We ran r²SCAN+rVV10 on CuP4Se3Cl in P21/c and found that its rate of change of the band gap with pressure is -30.8 meV/GPa, its theoretical derivative of the band gap with respect to ln V is 0.50 eV, its theoretical logarithmic volume derivative of the minimum direct bandgap is 0.51 eV and its bulk modulus is 16.3 GPa.
We ran r²SCAN+rVV10 on Ga7Se10 in R32, #155 and found that its rate of change of the band gap with pressure is 81.7 meV/GPa, its theoretical derivative of the band gap with respect to ln V is -2.37 eV, its theoretical logarithmic volume derivative of the minimum direct bandgap is -2.25 eV and its bulk modulus is 29.0 GPa.
When C2H8CdCl3N in P2_1/c, #14 is calculated with r²SCAN+rVV10, the rate of change of the band gap with pressure is 76.3 meV/GPa, the theoretical derivative of the band gap with respect to ln V is -1.20 eV, the theoretical logarithmic volume derivative of the minimum direct bandgap is -1.20 eV and the bulk modulus is 15.7 GPa.
When SrLaCuTe2S in Cmcm, #63 is calculated with r²SCAN+rVV10, the rate of change of the band gap with pressure is -53.5 meV/GPa, the theoretical derivative of the band gap with respect to ln V is 2.63 eV, the theoretical logarithmic volume derivative of the minimum direct bandgap is 1.81 eV and the bulk modulus is 49.1 GPa.